Computed values

* PaRuPH in #129: r2SCAN meta-GGA formation energy -0.9 eV/atom
* TaNbPtAu in #99: r2SCAN meta-GGA electrons per atom (filled shells, Au 5d) 9.5, band centre from the Fermi level (filled shells, Au 5d) -5.55 eV
* Ca2SnS4 in #62: r²SCAN+rVV10 electron effective mass 1.10 m_e
* Ta2OCl8 in #12: r²SCAN+rVV10 electron density of states mass 10 m_e, effective density of conduction states at 300 K 8.3e+20 per cm³, distance to the next conduction band 0.00 eV, hole mass 3.5 m_e, hole density of states mass 3.8 m_e, effective density of valence states at 300 K 1.8e+20 per cm³
* Sr2Au4Ga3Al in P-4m2: r2SCAN meta-GGA volume 21 Å³/atom
* FrAsS3 in #71: r²SCAN+rVV10 nearest neighbours (As–S) 2.10 Å, nearest neighbours (Fr–S) 3.68 Å
* Y4MgZn in #123: r2SCAN meta-GGA log moment slope with log volume -0.10, hydrostatic bulk modulus 46.4 GPa
* Y3Rh4P4 in #71: r2SCAN meta-GGA resistivity times mean free path along worst axis 42.7 ×10⁻¹⁶ Ω m²
* Eu4BiI5 in #12: r²SCAN+rVV10 shifted to the HSE06 gap calculated onset above band gap 0.05 eV, onset of direct absorption at 10 per μm 2.66 eV, direct absorption at 589 nm 8.5 per μm, efficiency of an ideal solar cell 0.5 μm thick by direct absorption 30.2 %
* CsRb2ZnH5 in #140: r2SCAN meta-GGA distance to the next valence band 1.03 eV
* Zr2Pd2GaBi in #122: HSE06 hybrid DFT calculated least direct gap 0.65 eV, calculated band gap with spin-orbit coupling 0.61 eV, calculated least direct gap with spin-orbit coupling 0.61 eV
* BaAg6Al4 in P-6m2: r2SCAN meta-GGA mean Bader basin volume (Ba) 25.8 Å³, mean Bader basin volume (Ag) 22.8 Å³, mean Bader basin volume (Al) 13.6 Å³